First-principles data

[r²SCAN] V5SiC2 (I4/mcm), dilute Al solute (remark: it replaces Si; with a chemical potential of -1.33 eV for the replaced atom): heat of solution from its element = 0.29 eV
[r²SCAN] YZn5 (P6/mmm), (10-11) facet, terminated by half a layer of Zn over Zn and YZn2: work function = 4.29 eV
[r²SCAN] Ir3Si (I4/mcm), (110) facet, terminated by half a layer of Ir over Ir: outer atoms move out from slab middle (Ir) = -0.33 Å
[r2SCAN+U] Sr2CoNbO6 (Fm-3m), (100) surface, ending in Sr2O2 over CoNbO4 and, on the other side, ending in CoNbO4 over Sr2O2: mean surface energy = 1.39 J/m², filled surface states above valence top = 0.79 eV, mean tensile surface stress averaged over directions = 2.4 N/m
[HSE06] BaZnCl4 (Pbcn), (001) facet, terminated by Cl over Cl and BaZn, from the bulk band edges: electron affinity = 2.43 eV
[r²SCAN] CsCl-type RuSi (Pm-3m), dilute Ni solute (remark: it replaces Si; with a chemical potential of -1.3 eV for the replaced atom): heat of solution from its element = -0.53 eV
[DD-RSH-CAM] ordered ZnSiAs0.5P1.5 (C2), Li replacing Zn: transition level above valence band (0/-1) = 0.04 eV, transition level below conduction band (0/-1) = 1.90 eV
[RPA+ on r2SCAN's orbitals] orthorhombic Si2N2O, P diffusing interstitially, +1 charge state (remark: this method missed its lab check): migration barrier (along [0 0 1]) = 0.98 eV
[r2SCAN+rVV10 with HSE06 band edges] CaAl2Si2-type BaMg2As2, Li replacing Mg (remark: further charges may be stable): transition level above valence band (0/-1) = 0.16 eV, transition level below conduction band (0/-1) = 1.51 eV
[r²SCAN] Co2B (I4/mcm), single tungsten impurity atom (remark: it replaces Co; with a chemical potential of 0.0 eV for the replaced atom): heat of solution from its element = 0.80 eV
[PBE0] monoclinic ZrO2, Si-Cl pair (Si_Zr–Cl_O) (remark: the host may rearrange around Cl_O–Si_Zr(+3)): transition level above valence band (+3/+1) = 0.88 eV
[r2SCAN+rVV10] Sr3Mg2Cu2Sb4 (P-3m1), (10-11) facet, terminated by Cu over Sb, Sr, Mg and Sb: tensile surface stress averaged over directions = 0.1 N/m